Calculated properties

Compound, Space group, System, Theory, Remark, Result
trigonal MnMgTeO6, P312, "neutral O vacancy, supercell size: 27 atoms", r2SCAN, not the ground state, total spin moment ms of the cell 9 μB; maximum site-projected spin moment 2.804 μB
cotunnite hafnium oxide, -, "Sr incorporated on the Hf sublattice, sublattice concentration 1/16", vdW-DF-cx, -, total spin moment ms of the cell 2 μB; maximum site-projected spin moment 0.402 μB
orthorhombic Al2Ru, Fddd, "Ca incorporated on the Ru sublattice, sublattice concentration 1/8", MGGAC, "doubtful: the moment doesn't fit the electron count, so bands are partly filled on this k-mesh", total spin moment ms of the cell 0.659 μB; maximum site-projected spin moment 0.088 μB
Fr2TlTaO4, Imm2, "neutral Ta vacancy, 32-atom cell", r²SCAN+D3(BJ)-ATM, -, total spin moment ms of the cell 5 μB; maximum site-projected spin moment 1.452 μB
chalcopyrite copper indium sulfide, -, "Ru incorporated on the In sublattice, sublattice concentration 1/8", PBEsol, -, total spin moment ms of the cell 0.926 μB; maximum site-projected spin moment 0.470 μB
orthorhombic HgNaPO4, Cmcm, "Si incorporated on the P sublattice, sublattice concentration 1/4", r²SCAN+D3(BJ), -, total spin moment ms of the cell 0.998 μB; maximum site-projected spin moment 0.312 μB
monoclinic Pb2RuScO6, P2_1/c, "neutral Sc antisite on the Pb site, supercell size: 40 atoms", HSE06, not the ground state, total spin moment ms of the cell 11 μB; maximum site-projected spin moment 1.700 μB
rutile TiO2, P42/mnm, "Re substituting for Ti, 1 in 16", PBEsol, doubtful: the cell isn't fully relaxed, total spin moment ms of the cell 2.995 μB; maximum site-projected spin moment 1.224 μB
monoclinic ZnSrC2N4, P2_1/m, "S incorporated on the N sublattice (site 2 of 3), sublattice concentration 1/16", r2SCAN, -, total spin moment ms of the cell 1 μB; maximum site-projected spin moment 0.188 μB
monoclinic RuLa2CaO6, P2_1/c, "Sn incorporated on the Ca sublattice, sublattice concentration 1/4", PBEsol, -, total spin moment ms of the cell 6 μB; maximum site-projected spin moment 0.973 μB
CaMoSiO5, C2/c, "neutral O vacancy (site 2 of 3), 32-atom cell", PBEsol, "doubtful: the moment doesn't fit the electron count, so bands are partly filled on this k-mesh", total spin moment ms of the cell 7.333 μB; maximum site-projected spin moment 1.076 μB
monoclinic Ni11HfP, C2/m, "neutral Ni vacancy (next to 10 Ni), supercell size: 26 atoms", r2SCAN, doubtful: two programs disagree under PBEsol, total spin moment ms of the cell 8.113 μB
cubic AlCoMn2, F-43m, "Au incorporated on the Al sublattice, sublattice concentration 1/8", mBEEF, "doubtful: the moment doesn't fit the electron count, so bands are partly filled on this k-mesh", total spin moment ms of the cell 62.11 μB; maximum site-projected spin moment 3.587 μB
orthorhombic ZnBeI4, I222, "In incorporated on the Zn sublattice, sublattice concentration 1/8", EV93, -, total spin moment ms of the cell 1.086 μB; maximum site-projected spin moment 0.313 μB
murdochite-type MnMg6O8, -, "Na incorporated on the Mg sublattice, x_Na = 4.17%", TM, -, total spin moment ms of the cell 11 μB; maximum site-projected spin moment 2.734 μB
orthorhombic disilicon dinitride oxide, Cmc2_1, "W incorporated on the Si sublattice, sublattice concentration 1/24", LDA, -, total spin moment ms of the cell 2 μB; maximum site-projected spin moment 1.483 μB
orthorhombic NbVO4, Pmma, "Hf incorporated on the vanadium sublattice, sublattice concentration 1/4", r2SCAN, -, total spin moment ms of the cell 6.999 μB; maximum site-projected spin moment 1.451 μB
triclinic Ga2Zn3CdAg2S8, P1, "Cu incorporated on the Zn sublattice (site 3 of 3), sublattice concentration 1/6", r2SCAN, -, total spin moment ms of the cell 1 μB; maximum site-projected spin moment 0.341 μB
rhombohedral SnMnNa2Br6, R3, "neutral Na antisite on the Sn site, supercell size: 40 atoms", MS1, -, total spin moment ms of the cell 19 μB; maximum site-projected spin moment 4.473 μB
β-GaSe, P63/mmc, "Rh substituting for Se, 1 in 16", rVV10, "doubtful: the moment doesn't fit the electron count, so bands are partly filled on this k-mesh", total spin moment ms of the cell 0.552 μB; maximum site-projected spin moment 0.041 μB
monoclinic aluminum vanadate, C2/m, "Ge incorporated on the vanadium sublattice, sublattice concentration 1/6", WC, -, total spin moment ms of the cell 1 μB; maximum site-projected spin moment 0.634 μB
Zn2SiO4, I-42d, "Mo substituting for Si, 1 in 6", r2SCAN, -, total spin moment ms of the cell 2 μB
MgCd2ZnO4, Cm, "neutral Cd vacancy (site 4 of 4), 32-atom cell", PBEsol, -, total spin moment ms of the cell 2 μB; maximum site-projected spin moment 0.334 μB
wolframite-type MgWO4, P2/c, "Y substituting for W, 1 in 8", vdW-DF-cx, -, total spin moment ms of the cell 3 μB; maximum site-projected spin moment 0.732 μB
CaWO4, C2/c, "Zr substituting for Ca, 1 in 4", PBEsol, doubtful: it relaxed to a cell whose proportions differ from the given one's by over 8%, total spin moment ms of the cell 1.109 μB; maximum site-projected spin moment 0.405 μB
hexagonal dipotassium ditelluride, P6_3/mmc, "Sb incorporated on the Te sublattice, sublattice concentration 1/16", HSE06, -, total spin moment ms of the cell 1 μB; maximum site-projected spin moment 0.431 μB
GaHgTeI, -, "Ge incorporated on the Ga sublattice in a sheet, sublattice concentration 1/9", HSE06, doubtful, total spin moment ms of the cell 1 μB
rhombohedral Pb8S3SeTe4, R-3m, "neutral Te vacancy (site 2 of 2), supercell size: 32 atoms", SCAN, -, total spin moment ms of the cell 0.000 μB; maximum site-projected spin moment 0.000 μB
tetragonal Na2KCsTe2, P4mm, "As incorporated on the Te sublattice (site 2 of 2), sublattice concentration 1/8", PBEsol, -, total spin moment ms of the cell 1 μB; maximum site-projected spin moment 0.313 μB
chalcopyrite zinc silicon arsenide, -, "Ir incorporated on the Si sublattice, sublattice concentration 1/8", r2SCAN, doubtful, total spin moment ms of the cell 1 μB; maximum site-projected spin moment 0.337 μB
orthorhombic Al3GaP2As2, Amm2, "Sn incorporated on the As sublattice, sublattice concentration 1/8", PBEsol, doubtful, total spin moment ms of the cell 0.202 μB; maximum site-projected spin moment 0.040 μB
orthorhombic Pt5Co, Amm2, "neutral Pt vacancy (site 1 of 5), supercell size: 36 atoms", HSE06, -, total spin moment ms of the cell 22.36 μB; maximum site-projected spin moment 2.540 μB